DFT results

Crystal	Symmetry	Case	Theory	Remark	Result
Sc2TiPt3	P4/mmm	-	r2SCAN	-	volume per atom 17.1 A^3/atom
tetragonal BaMoO<sub>4</sub>	-	(101) face	r²SCAN+U	-	surface energy γ 0.54 J/m²
alpha-CaAlF<sub>5</sub>	C2/c	-	r2SCAN	-	r2SCAN-calculated ε<sub>inf</sub> 1.96
Al4 O7 Sr1	C2/c	-	r2SCAN	-	net magnetic moment μ 0.00 μB/atom
Be1 S2 Zn1	R3m	-	HSE06+D3	without LO-TO splitting	highest phonon wavenumber at q = 0 (without LO–TO splitting) 605 1/cm
Br2 O5 Sb4	P2<sub>1</sub>/c	window: 120 400	perturbation theory for the Raman spectrum (r²SCAN, on rev-vdW-DF2's modes)	-	Raman scattering efficiency of the strongest peak in the 120–400 cm⁻¹ range 739.6 10⁻⁹ per cm and steradian; differential Raman cross-section per unit volume summed over all non-LO lines between 120 and 400 cm⁻¹ 1735.5 10⁻⁹ per cm and steradian; area of the dominant Raman band in the 120–400 cm⁻¹ window normalised to the whole-spectrum area 19 %
half-Heusler MgPdSb	-	(211) face	r2SCAN	-	surface energy γ 1.00 J/m²
Sc6 Se5	C2/m	-	r2SCAN	-	ρ(300 K) for 8 nm × 8 nm wire (r2SCAN, SOC-corrected where applicable) 138.9 μΩ-cm; Drude transport lifetime τ<sub>tr</sub> at T = 300 K 8.4 fs; phonon contribution to the resistivity at 77 K from Ziman's formula with the r2SCAN functional and any spin-orbit coupling (SOC) correction 19.09 μΩ-cm; intraband plasma energy at the r2SCAN level 2.26 eV; temperature coefficient of the phonon-limited resistivity at 300 K (r2SCAN, with any spin-orbit correction) 0.359 % per K; resistivity along the most resistive direction divided by that along the least resistive (r²SCAN, any spin-orbit correction included) 1.15